compound	space group	case	experiment	functional	result
Ba2HF3	R3m	S substituting for F (site 3 of 3), 1 in 12	-	PBEsol	a 4.401 Å; cell parameter along the c axis 22.13 Å; ⟨dNN⟩ (dopant site, 4-fold coordination) 2.872 Å; per-atom volume change ΔV/V0 5.028 %
SrAlSi	P-6m2	-	-	r²SCAN	a 4.251 Å; cell parameter along the c axis 4.777 Å
orthorhombic HfTiGe2	#38	Zr_Hf defect, 25% Zr doping	-	PBEsol	a 7.503 Å; b-axis length 3.802 Å; cell parameter along the c axis 4.765 Å; ⟨dNN⟩ (dopant site, 12-fold coordination) 2.962 Å; per-atom volume change ΔV/V0 0.112 %
W2MoS4Se2	-	P substituting for Se (next to 2 Mo and 1 W) in a sheet, 1 in 6	-	PBEsol	a 3.186 Å; b-axis length 16.56 Å; z_max − z_min of the atomic positions 3.304 Å; ⟨dNN⟩ (dopant site, 3-fold coordination) 2.418 Å; change in the in-plane area per atom 0.141 %
cubic perovskite LaAlO3	-	-	a = 3.792 Å (cubic, cubic cell); LaAlO3 (rhombohedral perovskite, R-3c): density = 6.51 g/cm³	PBE	a 3.811 Å; crystal density 6.418 g/cm3; average nearest-neighbor distance ⟨dNN⟩ 2.063 Å; average bond length from La to its 12 closest atoms 2.695 Å
tetragonal GeSi5N8	#82	Bi_Si defect (site 2 of 2), site fraction 1/20	-	r²SCAN	a 6.538 Å; cell parameter along the c axis 6.630 Å; ⟨dNN⟩ (dopant site, 4-fold coordination) 2.164 Å; per-atom volume change ΔV/V0 3.023 %
tetragonal SiC	#119	biaxially strained by +1% in the (001) plane	-	PBEsol	a 3.113 Å; cell parameter along the c axis 4.328 Å
Re3S4Cl	P-1	-	-	PBE+D3(BJ)	a 6.336 Å; b-axis length 6.388 Å; cell parameter along the c axis 8.573 Å; crystal density 7.492 g/cm3; average nearest-neighbor distance ⟨dNN⟩ 2.378 Å; mean interlayer spacing ⟨d⟩ 7.928 Å
Sc3In2N5	C2/m	-	-	PBE	a 10.71 Å; b-axis length 3.266 Å; cell parameter along the c axis 7.970 Å; crystal density 5.942 g/cm3; average nearest-neighbor distance ⟨dNN⟩ 2.259 Å; cell angle beta (conventional cell) 119.4 °
B2 ZrRu	-	W_Zr defect, site fraction 1/16	-	PBE	a 3.259 Å; ⟨dNN⟩ (dopant site, 8-fold coordination) 2.765 Å; per-atom volume change ΔV/V0 -1.008 %
trigonal PdTeSe	#156	-	-	PBEsol	a 3.902 Å; cell parameter along the c axis 4.862 Å
orthorhombic Mg4CdO5	#71	-	-	PBEsol	a 3.043 Å; b-axis length 4.360 Å; cell parameter along the c axis 15.40 Å; crystal density 4.707 g/cm3; average nearest-neighbor distance ⟨dNN⟩ 2.104 Å; minimum atomic pair distance r_min 2.062 Å
tetragonal ZrCuInBi	#129	-	-	PBE	a 4.178 Å; cell parameter along the c axis 9.832 Å; crystal density 9.260 g/cm3; average nearest-neighbor distance ⟨dNN⟩ 2.889 Å; minimum atomic pair distance r_min 2.788 Å
monoclinic Ge3Si7	#8	-	-	PBEsol	a 6.749 Å; b-axis length 3.897 Å; cell parameter along the c axis 16.05 Å
GeSi3O8	C2	B substituting for Si (site 1 of 2), 1 in 6	-	r²SCAN	a 6.922 Å; b-axis length 6.949 Å; cell parameter along the c axis 6.751 Å; ⟨dNN⟩ (dopant site, 4-fold coordination) 1.453 Å; per-atom volume change ΔV/V0 -5.817 %
2H-AlP	-	-	-	r²SCAN	a 3.863 Å; cell parameter along the c axis 6.342 Å